| Crystal | Space group | Case | Method | Remark | Result |
|---|---|---|---|---|---|
| gallium antimonide | F$\bar{4}$3m, no. 216 | struck Ga lattice atom, individual trajectory, 144-atom cell, T = 0 K, struck atom bound to 4 Sb atoms and given 13.1 eV of kinetic energy, directed about 3° from [100] and 53° from the direction of a bonding partner, Sb atom 4.7 Å forward along the recoil axis at a lateral offset of 2.0 Å | r²SCAN | not checked against measurements | highest potential energy of any trajectory frame, referenced to the ideal crystal 11.40 eV |
| transformation of HF plus ZrF$_{3}$(NH$_{2}$) into NH$_{3}$ plus ZrF$_{4}$ under aqueous conditions | - | 1 M undissociated species in pure water, implicit solvent only | LC-ωPBE-D3(BJ)/SMD//B3LYP-D4 | checked against only a few measurements; the continuum hydrates HF too weakly | ΔG$_{rxn}$ at 25 °C -118.8 kJ/mol |
| Si(100)-(2×1):F with one F per dimer atom | - | etch step (*Si)2(*SiF)SiF + Cl2(g) → (*Si)2SiClF + *SiClF (Cl2 breaking the Si-Si dimer bond), cell area 1.18 nm² | r²SCAN+rVV10 | the molecule's second half may instead land elsewhere or escape | Δμ$_{⊥}$ per cell (initial surface → adsorbed products, outward positive) 0.16 e Å |
| reaction Si2Cl6* → 2 SiCl3* on Si-terminated IrSi(011) (axes b < a < c) precovered with 2.5 CH2CHCH2 per nm² | - | supercell area of 1.57 nm² | rev-vdW-DF2 | the barrier may be too high, as the path starts above the reactants' lowest state; the barrier may be too low, as DFT didn't follow the whole path | d$_{TS}$(Si–Si) of the breaking bond 3.51 Å; imaginary frequency of the transition state (magnitude, rigid slab) 34 cm⁻¹; Bader charge on the adsorbate in the transition state (net) -1.16 e; ΔZPE‡ (forward) -0.10 eV |
| shorted MIM structure with TiN(001) plates and a (001)-oriented P4mm PbZr$_{0.5}$Ti$_{0.5}$O$_{3}$ insulator | - | 17 cation planes thick, ending in PbO, ordered alloy, rock-salt TiN strained to fit the film, abrupt single-domain model, planes counted from the interface that the polarization points away from | r²SCAN+rVV10 | not checked against measurements; the electrode is strained by up to 5.5% | mean QTAIM charge of the cations in cation plane 1 1.29 e; mean QTAIM charge of the cations in cation plane 2 2.43 e; mean QTAIM charge of the cations in cation plane 3 1.39 e; mean QTAIM charge of the cations in cation plane 4 2.45 e; mean QTAIM charge of the cations in cation plane 5 1.40 e; mean QTAIM charge of the cations in cation plane 6 2.45 e |
| ordered Ga$_{0.875}$Al$_{0.125}$As | F$\bar{4}$3m, no. 216 | yttrium substituting for aluminum, ordered alloy, chemical potentials referenced to the elemental phases | rev-vdW-DF2 with HSE06 band edges | not checked against measurements | formation energy with the Fermi level at midgap 0.30 eV; favored charge state for the Fermi level at the gap center 0.00 e |
| amorphous SiO2 on β-Ga2O3(-201) | - | Si atom (bonded to 4 O at 1.61 to 1.73 Å; 2.9 Å from the defect's centre; 0.3 Å into the amorphous SiO2 from the interface) at an O vacancy (charge +2; 1.3 Å into the amorphous SiO2 from the interface) in a stack | HSE06 ΔSCF | atoms' shifts narrowly missed their lab check; one small model of the interface; includes a wider rearrangement of the stack; atoms move off their sites; the frozen core made Si's shifts 12% too large in test molecules | Si 2p chemical shift from the average binding energy in the bulk-like region of the amorphous SiO$_{2}$ in the absence of the defect 0.93 eV |
| cubic diamond (carbon) | - | substitutional vanadium dopant, N↑ − N↓ equivalent to 1 μB at q = 0 and 2 μB at q = -1 | DD-r²SCAN | such values missed their lab check | Franck–Condon energy E$_{FC}$ in final charge state 0, from the ground-state geometry of initial charge state -1 0.05 eV; HR factor, q = 0, starting at the q = -1 geometry 0.59; effective phonon energy ħΩ in charge state 0, along the 0/-1 configuration coordinate 87 meV; Franck–Condon energy E$_{FC}$ in final charge state -1, from the ground-state geometry of initial charge state 0 0.05 eV; HR factor, q = -1, starting at the q = 0 geometry 0.61; effective phonon energy ħΩ in charge state -1, along the 0/-1 configuration coordinate 89 meV |